Computed values

crystal  symmetry  case  method  phonon thermal conductivity (κ_ph) [W/m·K]  phonon thermal conductivity of the isotopically pure crystal [W/m·K]  lattice thermal conductivity at a crystallite size of 100 nm [W/m·K]  thermal diffusivity of the lattice [mm²/s]  isochoric heat capacity Cv [MJ/(m³ K)]  heat-capacity-weighted anharmonic phonon linewidth as a percentage of frequency
LaAlTeO6  P-31c  T = 300 K  r2SCAN  7.7  7.8  5.4  3.3  2.31  1.1